First-principles data

Crystal  Space group  System  Theory  Remark  Defect formation enthalpy ΔHf [eV]
rhombohedral Zn₅CdMgO₇  R3m  neutral antisite Cd on the Zn sublattice (site 3 of 5), 42-atom supercell, referenced to the pure elements  LDA  doubtful: it includes the strain energy of another functional's geometry  0.9
orthorhombic Cu₄Au  Immm  neutral antisite Au on the Cu sublattice (next to 1 Au and 11 Cu), Cu-rich limit, 35-atom supercell  PBEsol  -  -0.1
InSb2Se3  P-3m1  neutral Sb vacancy (3-fold site), 48-atom cell, from the pure elements  LDA  doubtful: it includes the strain energy of another functional's geometry  1.8
K3NaZn2Sn2  Pm  neutral Na vacancy, 32-atom cell, from the pure elements  PBEsol  -  0.9
monoclinic Zn₃S₂Se  Pm  neutral vacancy on the S sublattice (site 1 of 4), 24-atom supercell, referenced to the pure elements  HSE06  doubtful: it includes the strain energy of another functional's geometry  4.0
orthorhombic Sn₄GeSi₃  Amm2  neutral antisite Ge on the Si sublattice (next to 2 Si and 2 Sn), 32-atom supercell, referenced to the pure elements  r²SCAN  -  -0.1
cubic AuMg₇  Fm3̄m  neutral antisite Au on the Mg sublattice (next to 2 Au and 10 Mg), Au-rich limit, 64-atom supercell  MACE-MPA-0 (machine-learned potential)  -  -1.3
tetragonal InSc₂S₄  I4₁/amd  neutral vacancy on the In sublattice, 28-atom supercell, referenced to the pure elements  HSE06  doubtful: it includes the strain energy of another functional's geometry  -1.2
perovskite NiLiH₃  -  neutral vacancy on the Ni sublattice, 40-atom supercell, referenced to the pure elements  r²SCAN+rVV10  -  0.6
tetragonal Co₄FeCuSe₈  I4̄m2  neutral antisite Fe on the Co sublattice, 28-atom supercell, referenced to the pure elements  r²SCAN  not the ground state; doubtful: the cell may not be fully relaxed  0.4
monoclinic Ag₂K₃RbSb₂  Pm  neutral antisite Sb on the Ag sublattice, 32-atom supercell, referenced to the pure elements  r²SCAN  doubtful  0.6
K2FeO6I  Fm-3m  neutral O vacancy, 40-atom cell, from the pure elements  HSE06  not the ground state; doubtful: it includes the strain energy of another functional's geometry  1.3